First-principles data

Task: estimate the HSE06 result for Li2Be4In5Al5Si8N24 (P1, No. 1).
Answer: average volume per atom 10.3 A^3/atom

Q: What does r2SCAN give for CaTiSe2 (Pmmn, No. 59)?
A: The average volume per atom is 22.5 A^3/atom.